DFT results

According to DFT-HSE06, Bi2 Ca1 O6 in P-31m, #162 (under biaxial strain of -0.5% in the (0001) plane) has a calculated smallest valence-to-conduction band gap at the same k-point of 3.193 eV, an elastic strain energy of 0.596 meV per atom and a ⟨σ∥⟩ (tension positive) of -1.304 GPa.